Calculations on subsurface C_i at the N-terminated ε-TaN(101̄1) surface (1.2 C atoms/nm², most stable site up to 2.15 Å deep) with rev-vdW-DF2 (remark: a host atom moved far off its site; metastable, as a structure with a displaced host atom lies lower) yield a h_C above the clean-surface top atomic plane of -0.72 Å, a r(C–nearest N) of 1.46 Å, a r(C–nearest Ta) of 2.13 Å and a Bader charge on C of -0.85 e.
Calculations on Si dangling bond with two Si and one O back bonds near the Si(001)/HfSiO₄ interface (0.6 Å into the Si from interface 2, the lower (001) face of Si against HfSiO4, total charge 0, reaction: Si• + HCl → Si-Cl + H) with r²SCAN+rVV10 (remark: one path at one site in one model; the released atom ends up bonded, not free; an end point may not be fully relaxed; not checked against measurements) yield an IS energy referenced to the separated reactants, neutral dangling bond and gas-phase HCl of 0.29 eV.
With PBEsol, we obtain for one adsorbed Hf atom on an Au(111) substrate (remark: the same calculation in r2SCAN+rVV10 missed its lab check on barriers; the adatom is metastable, as it's lower once it enters or rearranges the surface) a hopping diffusion barrier E_hop along the lowest-barrier direction of 0.100 eV and an E_a for exchange with a surface atom of 0.344 eV.
With harmonic transition-state theory on RPBE//rev-vdW-DF2, we obtain for the reaction N2O* → NO* + N* on Mo(110) precovered with 1.7 C6H6 per nm² (1.75 nm² cell) (remark: an adsorbed state may be short-lived; it may split as it lands; the barrier may be too high, as the path starts above the reactants' lowest state; the layer rearranges into a higher form than its reference, and a lower one may exist; a lower path, on which other bonds change too, may exist) a log₁₀ of the forward rate constant k_f (s⁻¹) at 200 °C of 7.4, a log₁₀ of the forward rate constant k_f (s⁻¹) at 300 °C of 8.5 and a log₁₀ of the forward rate constant k_f (s⁻¹) at 400 °C of 9.2.
Calculations on the reactant complex of the gas-phase reaction Ru(cyclo[CHCHCHCHN])(EtCp) + C6H5OH → Ru(OC6H5)(cyclo[CHCHCHCHN]) + EtCpH (singlet; second reactant: a molecular model of a phenolic hydroxyl; surface modeled: an oxidised carbon mask, or a resist; EtCpH: 1-ethylcyclopentadiene) with ωB97X-D3(BJ) yield a S_rel (298 K, 1 bar, separated reactants as zero) of -184.1 J/(mol K) and a Hirshfeld charge of the first reactant fragment of 0.10 e.
With r²SCAN+rVV10, we obtain for wurtzite GaN with Sr on 8.33% of the cation sites and Hf on 8.33% of the cation sites (stress-free, one quasi-random Ga40Sr4Hf4N48 cell, single domain) an e33^clamped-ion of -0.85 C/m2, an internal-relaxation part of the piezoelectric stress coefficient e33 of 1.77 C/m2 and a clamped-ion elastic modulus C33 of 399 GPa.
Calculations on a Ti atom (in Cl3Ti; bonded to 3 Cl, and to 2 O of the surface) of the adsorbed product of the step O-H* + TiCl4 → O-TiCl3* + HCl on hydroxylated wurtzite ZnO(101̄0), with 3.0 terminal OH, 3.0 bridging OH and 3.0 H₂O per nm² of surface (coverage 0.75 per nm²) with r²SCAN ΔSCF on r²SCAN+rVV10 geometries (remark: not checked against measurements; the product may have lower forms; less sure, as electrons probably drifted into a level that the hole pulls down; less sure for a transition metal in a compound) yield a Ti 2p3/2 chemical shift referenced to the titanium atom bonded to 4 Cl in the free TiCl₄ molecule of -3.16 eV and a final-state effect on the Ti 2p3/2 core-electron binding energy shift from Ti bonded to 4 Cl in gaseous TiCl₄ of -1.13 eV.
With LAK on r²SCAN geometries, we obtain for an O atom (bonded to 3 Ga; 3.03 Å from the defect) at an O vacancy with one H 2.3 Å away (charge -1; as H on metal; the missing O was bonded to 1 In and 3 Ga; the metals nearest to the vacant site are Ga at 1.6 Å, Ga at 1.7 Å, Ga at 2.3 Å, In at 2.7 Å and Ga at 3.3 Å) in amorphous InGaO_x (In/Ga = 1/2) (remark: such values missed their lab check; a learned potential made the glass; metals trap two of the electrons, and in HSE06 such forms are almost never as stable as charge +1) a ¹⁷O NMR quadrupolar coupling parameter C_Q of 4.87 MHz.
Calculations on a T-phase (P42/nmc) ZrO₂ (101) film with 6 layers of metal ions and vacuum on both sides (indexed on a 3.6 × 3.6 × 5.2 Å cell, bare, doped with 1 Y for Zr and 1 interstitial H per 45 Å² cell, dopants in the middle layers) with r²SCAN on r²SCAN+rVV10 geometries (remark: not checked against measurements; the doped film is only metastable) yield an Y solution energy with bixbyite Y₂O₃ and H₂O as sources and monoclinic ZrO₂ as sink of 0.159 eV per Y and a magnitude of the change in the vacuum-level step ΔE_vac due to doping of 0.32 eV.
With r2SCAN, we obtain for an O atom (bonded to 3 Ga; 2.50 Å from the defect) at interstitial H (charge -1; as H on metal; nearest metals Ga at 1.6 Å, Ga at 2.5 Å, Ga at 3.0 Å, Ga at 3.2 Å and Ga at 3.3 Å) in amorphous Ga2O3 (remark: not checked against measurements; a learned potential made the glass; usually not the lowest form at this charge; includes a lasting rearrangement of the glass; without the cell's charged background, about 0.2 eV higher per unit of positive charge; with the core hole its sign may differ) an O 1s binding energy shift without final-state effects, relative to the O average in the defect-free film of 0.21 eV and an O 1s BE shift (initial state only, same atom, defective minus pristine) of -0.05 eV.
Calculations on the aqueous-phase HF attack that cleaves the Zr–O bond of the Zr-silicate model cluster ZrF₃-OSi(OH)₃ (3 further explicit waters, etchant at 1 mol/L, a path on which the metal first binds the new group) with ωB97M-V/SMD//B3LYP-D4 (remark: this method missed its lab check; includes the metal's uptake of water; the metal may hold too few waters; forms with a further bridge, which can be much lower, were left out) yield an electronic energy change from the isolated reactants to the product complex of -148.0 kJ mol⁻¹.
With HSE06 (partly with r²SCAN force constants) + T-matrix and Boltzmann transport, we obtain for Ni_Al in wurtzite AlN (charge -1, 2 unpaired electrons, no free-carrier scattering, 1e20 defects/cm³) (remark: the same calculation in r2SCAN missed its lab check on dopants that give free carriers; leaves out scattering by the defect's spin or reorientation; from a small supercell, whose images affect the defect strongly; the force constants are rough) an average inverse relaxation time for phonon-defect scattering at 2 THz (mass term only) of 0.18 ns⁻¹, an average inverse relaxation time for phonon-defect scattering at 3 THz (mass term only) of 1.1 ns⁻¹, an average inverse relaxation time for phonon-defect scattering at 4 THz (mass term only) of 4.9 ns⁻¹, an average inverse relaxation time for phonon-defect scattering at 6 THz (mass term only) of 72 ns⁻¹, an average inverse relaxation time for phonon-defect scattering at 8 THz (mass term only) of 54 ns⁻¹ and an average inverse relaxation time for phonon-defect scattering at 12 THz (mass term only) of 44 ns⁻¹.
Calculations on the reaction Ru(EtCp)2* → Ru(cyclo[C(CHCH3)CHCHCHCH])(EtCp)* + H* on Al-terminated RuAl(100) precovered with 1.2 (EtCp) per nm² (1.61 nm² cell) with optB88-vdW//rev-vdW-DF2 (remark: the same calculation in rev-vdW-DF2 missed its lab check on clean surfaces' barriers; the layer rearranges into a higher form than its reference, and a lower one may exist; the search may have missed a lower arrangement of the layer) yield an activation barrier relative to the adsorbed reactant of 1.58 eV, an E_TS − E(gas-phase reactant) of 0.43 eV and a ΔE_TS relative to the clean surface (gas-phase reference for both) of 0.04 eV.
Calculations on a Cl atom (in Cl3Ta; bonded to Ta, and to Co and Si of the surface) of reacted TaCl5 (split into Cl3Ta (on Co and Si), Cl (on Si) and Cl (on Co and Si)) on Si-terminated bare CoSi₂(111) surface (outermost trilayer Si-Co-Si) (coverage 0.91 per nm²) with RPBE ΔSCF on r²SCAN+rVV10 geometries (remark: not checked against measurements; other products may be lower) yield a ΔE_B(Cl 2p3/2) + Φ(adsorbate-free surface), relative to the average over 5 Cl bonded to Ta in gaseous TaCl₅ of -1.41 eV.
Calculations on the etch step (*O)3Si(NH2) + HF(g) → (*O)2SiF(NH2) + *OH (HF breaking the Si-O back bond) on NH₂-terminated α-cristobalite SiO₂(101) at 4.9 NH₂ nm⁻² (1.63 nm² cell) with HSE06-D3(BJ)//r²SCAN+rVV10 with a CCSD(T) cluster correction (remark: r2SCAN+rVV10 missed its lab check on barriers; a higher saddle may lie on the way; the saddle covers only a later part of the step; the surface is metastable, as it has a lower form) yield a barrier height ΔE‡ above the adsorbed pre-reaction complex of 1.54 eV and a saddle-point energy relative to the separated-reactant asymptote of 0.90 eV.
With r²SCAN-D4//ωB97X-D3(BJ), we obtain for the gas-phase formation of Ta(CH₃)₂F₃ and Al(CH₃)₂F from Ta(CH₃)F₄ and Al(CH₃)₃ via ligand exchange (remark: not checked against measurements) an enthalpy of reaction at 298 K of -17.6 kJ mol⁻¹.
Calculations on an O atom (neighbours Zn at 1.94 Å (which has 4 O), In at 2.06 Å (5 O), In at 2.10 Å (6 O)) in amorphous InZnO_x (In/Zn = 1/2) (defect-free, quenched sample 2, 1 eV broadening, energy scale calibrated to ZnO's measured peak) with r²SCAN with half a core hole (remark: such values missed their lab check; a learned potential made the glass) yield a X-ray absorption onset E_onset at the O K edge (0.25 Mb criterion) of 531.38 eV, a normalized first moment of the O K-edge XAS spectrum over 528–548 eV of 538.40 eV, a photon energy of the 1st of 2 absorption maxima at the oxygen K edge of 533.1 eV and an energy of the 2nd of 2 maxima in the oxygen K-edge X-ray absorption spectrum of 538.6 eV.
With r2SCAN, we obtain for a Ga atom (bonded to 4 O; 3.56 Å from the defect) at interstitial H (charge -1; as H on metal; nearest metals Ga at 1.5 Å, In at 2.3 Å, Ga at 3.2 Å, In at 3.3 Å and Ga at 3.3 Å) in amorphous InGaO_x (In/Ga = 1/1) (remark: such values missed their lab check; a learned potential made the glass; usually not the lowest form at this charge) a ⁷¹Ga C_Q of 34.4 MHz and an EFG asymmetry parameter η of 0.35.
Calculations on the reaction WOCl4(g) + 4 SiH3CH3(g) → WSi2(s) + 2 SiCl2(g) + CO(g) + 15/2 H2(g) + 3 CH3(g) with CCSD(T) with measured sublimation enthalpies and rev-vdW-DF2's formation energy of the solid yield a ΔH_r at 298 K of 7.20 eV.
Calculations on the hydrolysis of the Si-H bond of Si(GeH₃)₃-H (a cluster model of SiGe) by water assisted by H₃PO₄ in aqueous solution (3 further explicit waters, etchant at 1 mol/L, direct path with no adduct) with r²SCAN-D4/SMD//B3LYP-D4 (remark: this method missed its lab check; the change with temperature is unreliable) yield a base-10 logarithm of the per-bond Eyring rate in s⁻¹ at 80 °C and an etchant concentration of 1 mol L⁻¹ of -8.4 and a base-10 logarithm of the per-bond Eyring rate in s⁻¹ at 160 °C and an etchant concentration of 1 mol L⁻¹ of -6.4.
Calculations on the C_P-C_P complex in zinc-blende InP (F4̄3m, no. 216) (charge +2, Cs symmetry, local vibrational mode: the 2nd highest of 5, in a phonon gap) with HSE06 at r²SCAN's lattice (remark: its lab check passed, but had no case like this) yield a harmonic wavenumber for a supercell of 64 lattice sites with single-k-point sampling of 257 cm-1.
Calculations on an interfacial O vacancy in the SiO₂/Si(001) model 3 (5.7 Å into the amorphous SiO2 from interface 1, total charge 0, reaction: Si-Si + H2O → Si-OH + H-Si) with r2SCAN (remark: one path at one site in one model; only H's modes are counted, with one too many at the saddle; not checked against measurements) yield a ΔZPE of the forward barrier for H of -0.062 eV, a zero-point energy contribution to the forward reaction barrier for deuterium of -0.044 eV, a ΔZPE‡_rev (H) of -0.002 eV, a ZPE correction to the reverse activation energy (D) of -0.001 eV, a ZPE correction to the reaction energy (H) of -0.060 eV and a ZPE correction to the reaction energy (D) of -0.042 eV.
Calculations on the surface reaction Rh(PF₃)₂_ads → Rh(PF₃)_ads + PF₃_ads over Rh(100) with RPBE//rev-vdW-DF2 (remark: this method puts whole depositions too far uphill; a ligand is bound by another atom than usual) yield a ΔE_r (each adsorbed species calculated separately) of -0.34 eV.
Calculations on Al_Nb in NbB₂ (P6/mmm, no. 191) with PBEsol on r²SCAN geometries (remark: not checked against measurements) yield a heat of solution of aluminum (references: bulk Al and bulk Nb) of 2.38 eV.